Compound & Symmetry & Case & Method & Result \\
\hline
ordered YIn0.75Ga0.25O3 & P-1, triclinic & - & HSE06 & computed energy band gap 4.41 eV \\
Ba2SrRuS6 & I4/m & at 4.5 GPa & HSE06 & highest spin moment of any atom 0.000 Bohr magnetons \\